aluminum monoxycarbide (I4̄2d) | GGA-PBEsol | bulk modulus K: 159 GPa
Ni₄ZrHf₂Sb₄ (I4̄2m) | PET-OMat-S (machine-learned potential) | bulk modulus K: 105 GPa
CuK₄RbO₂Se (P4/mmm) | GGA-PBEsol | bulk modulus K: 26 GPa
Y₂Si₃N₆ (C2/m) | PET-OMat-S (machine-learned potential) | bulk modulus K: 139 GPa
Cd₃MgSe₃S (R3m) | MACE-MPA-0 (machine-learned potential) | bulk modulus K: 43 GPa
Al₂InAs₃ (I4̄m2) | r²SCAN | bulk modulus K: 70 GPa
CuPt₂Mo (Pmmm) | GGA-PBEsol | bulk modulus K: 266 GPa
AlZn₂NaSe₃S (Cm) | GGA-PBEsol | bulk modulus K: 53 GPa